Simulation summary

HF* → F* + H* on Si-terminated tetragonal MoSi$_{2}$(112) / optB88-vdW//rev-vdW-DF2 (remark: the same calculation in rev-vdW-DF2 missed its lab check; the surface itself rearranges) / forward barrier E$_{a}$,fwd, referenced to the adsorbed reactant: 0.38 eV / apparent activation barrier, referenced to the gas-phase reactant: 0.10 eV
the reaction CH3C(C)CHC(C)CH2* → CH3C(C)CH* + CH2CC* on Ru(10-15) / rev-vdW-DF2 (remark: this method missed its lab check) / forward barrier E$_{a}$,fwd, referenced to the adsorbed reactant: 1.20 eV
the reaction Ti(HBr)NBr* → TiNBr* + HBr* on N/Ti-terminated TiN(100) / optB88-vdW//rev-vdW-DF2 (remark: the same calculation in rev-vdW-DF2 missed its lab check; freeing the products takes more than this barrier; the barrier may be far too high, as the path may not begin at the reactant's lowest pose; only an estimate, as no saddle converged; a reactant or product has no intact minimum) / forward barrier E$_{a}$,fwd, referenced to the adsorbed reactant: 0.23 eV
reaction Ir(acac)(CO)* → Ir(acac)* + CO* on Ir(111), acac: acetylacetonate / optB88-vdW//rev-vdW-DF2 (remark: the same calculation in rev-vdW-DF2 missed its lab check) / forward barrier E$_{a}$,fwd, referenced to the adsorbed reactant: 0.34 eV
splitting of adsorbed C2 into 2 adsorbed carbon atoms on the (110) surface of tungsten / optB88-vdW//rev-vdW-DF2 (remark: the same calculation in rev-vdW-DF2 missed its lab check) / forward barrier E$_{a}$,fwd, referenced to the adsorbed reactant: 1.89 eV
the reaction CH3N(CH2)CH2CH2N(CH3)CH3* → CH3N(CH)CH2CH2N(CH3)CH3* + H* on Al/Co-terminated CoAl(110) / rev-vdW-DF2 (remark: this method missed its lab check) / forward barrier E$_{a}$,fwd, referenced to the adsorbed reactant: 0.24 eV
reaction Al(acac)* → Al* + acac* on Al/Ni-terminated NiAl(110), acac: acetylacetonate / RPBE//rev-vdW-DF2 / forward barrier E$_{a}$,fwd, referenced to the adsorbed reactant: 2.16 eV
*Ru(C₂H₄)F₄ → *RuF₄ + *C₂H₄ on the Al-terminated (100) facet of RuAl / rev-vdW-DF2 (remark: this method missed its lab check; only an estimate, as no saddle converged) / forward barrier E$_{a}$,fwd, referenced to the adsorbed reactant: 1.04 eV
the reaction chd* → cyclo[CH2CHCHCHCHCH]* + H* on Mo(110), chd: 1,3-cyclohexadiene / RPBE//rev-vdW-DF2 / forward barrier E$_{a}$,fwd, referenced to the adsorbed reactant: 0.29 eV / apparent activation barrier, referenced to the gas-phase reactant: -0.71 eV
loss of one H atom from adsorbed CH$_{3}$CHCH to the Cu(111) surface, leaving CH$_{3}$CCH* and H* / RPBE//rev-vdW-DF2 / forward barrier E$_{a}$,fwd, referenced to the adsorbed reactant: 1.07 eV
SiF$_{3}$N(CH$_{3}$)$_{2}$* → SiF$_{2}$N(CH$_{3}$)$_{2}$* + F* on the Si-terminated TaSi$_{2}$(10$\bar{1}$2) surface / rev-vdW-DF2 (remark: this method missed its lab check; DFT didn't follow the whole path) / forward barrier E$_{a}$,fwd, referenced to the adsorbed reactant: 0.53 eV / apparent activation barrier, referenced to the gas-phase reactant: -0.05 eV
the reaction BH2* → BH* + H* on Rh(111) / rev-vdW-DF2 (remark: this method missed its lab check) / forward barrier E$_{a}$,fwd, referenced to the adsorbed reactant: 0.01 eV
TaN(10$\bar{1}$1) surface reaction CH$_{2}$CH* → C$_{2}$H$_{2}$* + H* (ε phase, N-terminated slab) / r2SCAN+rVV10//rev-vdW-DF2 (remark: the same calculation in rev-vdW-DF2 missed its lab check; the barrier may be too low, as DFT didn't follow the whole path) / forward barrier E$_{a}$,fwd, referenced to the adsorbed reactant: 0.44 eV
the reaction TiCpCl* → TiCl* + (Cp)* on Si-terminated C49-TiSi2(021) (axes a < c < b) / RPBE//rev-vdW-DF2 (remark: the surface itself rearranges; the barrier may be far too high, as the path may not begin at the reactant's lowest pose; DFT didn't follow the whole path) / forward barrier E$_{a}$,fwd, referenced to the adsorbed reactant: 1.04 eV
cleavage of hydrogen from surface-bound SiH$_{2}$I, with SiHI and H both staying adsorbed, on tetragonal WSi$_{2}$(112) terminated by silicon / optB88-vdW//rev-vdW-DF2 (remark: the same calculation in rev-vdW-DF2 missed its lab check) / forward barrier E$_{a}$,fwd, referenced to the adsorbed reactant: 0.53 eV
reaction C2H2* → 2 CH* on Al-terminated θ-CuAl2(001) / optB88-vdW//rev-vdW-DF2 (remark: the same calculation in rev-vdW-DF2 missed its lab check; the surface itself rearranges) / forward barrier E$_{a}$,fwd, referenced to the adsorbed reactant: 1.19 eV / apparent activation barrier, referenced to the gas-phase reactant: -1.06 eV
conversion of Al(N(CH$_{3}$)$_{2}$)F$_{2}$(ad) to Al(N(CH$_{3}$)$_{2}$)F(ad) + F(ad) on the mixed Al/Ir termination of IrAl(110) / rev-vdW-DF2 (remark: this method missed its lab check) / forward barrier E$_{a}$,fwd, referenced to the adsorbed reactant: 0.90 eV / apparent activation barrier, referenced to the gas-phase reactant: -1.72 eV
loss of one H atom from adsorbed C$_{2}$H$_{6}$ to the Ni(111) surface, leaving C$_{2}$H$_{5}$* and H* / r2SCAN+rVV10//rev-vdW-DF2 (remark: the same calculation in rev-vdW-DF2 missed its lab check) / forward barrier E$_{a}$,fwd, referenced to the adsorbed reactant: 0.79 eV / apparent activation barrier, referenced to the gas-phase reactant: 0.48 eV
the reaction SiH2Cl2* → SiH2Cl* + Cl* on Si-terminated NbSi2(10-12) / RPBE//rev-vdW-DF2 / forward barrier E$_{a}$,fwd, referenced to the adsorbed reactant: 0.21 eV / apparent activation barrier, referenced to the gas-phase reactant: 0.18 eV
MoF$_{3}$* → MoF$_{2}$* + F* on the Si-terminated Mo$_{5}$Si$_{3}$(110) surface / rev-vdW-DF2 (remark: this method missed its lab check) / forward barrier E$_{a}$,fwd, referenced to the adsorbed reactant: 0.21 eV
loss of one H atom from adsorbed CH$_{3}$CH$_{2}$CH$_{2}$CH$_{3}$ to the Co(0001) surface, leaving CH$_{3}$CH$_{2}$CH$_{2}$CH$_{2}$* and H* / r2SCAN+rVV10//rev-vdW-DF2 (remark: the same calculation in rev-vdW-DF2 missed its lab check) / forward barrier E$_{a}$,fwd, referenced to the adsorbed reactant: 0.94 eV / apparent activation barrier, referenced to the gas-phase reactant: 0.39 eV
Ta(C$_{2}$H$_{5}$)Br$_{4}$* → Ta(C$_{2}$H$_{4}$)Br$_{4}$* + H* on the Al-terminated Al$_{3}$Ta(110) surface / r2SCAN+rVV10//rev-vdW-DF2 (remark: the same calculation in rev-vdW-DF2 missed its lab check; the barrier may be too low, as DFT didn't follow the whole path) / forward barrier E$_{a}$,fwd, referenced to the adsorbed reactant: 0.77 eV
dissociation of adsorbed Co(CO)$_{3}$(NO) into adsorbed Co(CO)$_{2}$(NO) and CO on the Si-terminated CoSi$_{2}$(111) surface / optB88-vdW//rev-vdW-DF2 (remark: the same calculation in rev-vdW-DF2 missed its lab check; the saddle is mainly another motion than the bond's breaking; a reactant or product has no intact minimum) / forward barrier E$_{a}$,fwd, referenced to the adsorbed reactant: 0.63 eV / apparent activation barrier, referenced to the gas-phase reactant: 0.11 eV
formation of Mo(NH)(CO)$_{2}$* and CO* from Mo(NH)(CO)$_{3}$* on the Mo/N-terminated (001) facet of β-phase Mo$_{2}$N / optB88-vdW//rev-vdW-DF2 (remark: the same calculation in rev-vdW-DF2 missed its lab check; only an estimate, as no saddle converged) / forward barrier E$_{a}$,fwd, referenced to the adsorbed reactant: 0.36 eV
CHNH$_{2}$(ads) → CHNH(ads) + H(ads) on Ti$_{5}$Si$_{3}$(0001) with mixed Si/Ti termination / rev-vdW-DF2 (remark: this method missed its lab check; the program warned about an electronic state) / forward barrier E$_{a}$,fwd, referenced to the adsorbed reactant: 1.11 eV
reaction Hf(N(CH3)2)* → Hf* + N(CH3)2* on Si-terminated HfSi(210) (axes b < c < a) / optB88-vdW//rev-vdW-DF2 (remark: the same calculation in rev-vdW-DF2 missed its lab check) / forward barrier E$_{a}$,fwd, referenced to the adsorbed reactant: 1.45 eV
Al(N(CH$_{3}$)$_{2}$)F(ad) dissociation to AlF(ad) + N(CH$_{3}$)$_{2}$(ad) over Al$_{3}$Ti(110) with Al termination / RPBE//rev-vdW-DF2 / forward barrier E$_{a}$,fwd, referenced to the adsorbed reactant: 0.90 eV
carbon-depositing step CCCC* → CCC* + C* on silicon-terminated NiSi$_{2}$(111) / rev-vdW-DF2 (remark: this method missed its lab check; the surface itself rearranges; a much lower path may exist) / forward barrier E$_{a}$,fwd, referenced to the adsorbed reactant: 2.26 eV
cyclo[C(CH$_{2}$CH$_{3}$)(SiI)CHCHCHCH]* dissociation to (EtCp)* and SiI* over Ru/Si-terminated RuSi(110) in the CsCl structure / RPBE//rev-vdW-DF2 / forward barrier E$_{a}$,fwd, referenced to the adsorbed reactant: 0.59 eV
reaction Sc(CH3CH(CH2)CH3)I2* → Sc(CH3C(CH2)CH3)I2* + H* on Al/Sc-terminated Al3Sc(111) / rev-vdW-DF2 (remark: this method missed its lab check; the barrier may be too low, as DFT didn't follow the whole path) / forward barrier E$_{a}$,fwd, referenced to the adsorbed reactant: 0.62 eV
CH$_{2}$C* → CHC* + H* on the Si-terminated Mo$_{3}$Si(110) surface / optB88-vdW//rev-vdW-DF2 (remark: the same calculation in rev-vdW-DF2 missed its lab check) / forward barrier E$_{a}$,fwd, referenced to the adsorbed reactant: 1.21 eV
the reaction SiH2CH3* → SiHCH3* + H* on Ni/Si-terminated NiSi(111) / RPBE//rev-vdW-DF2 / forward barrier E$_{a}$,fwd, referenced to the adsorbed reactant: 0.47 eV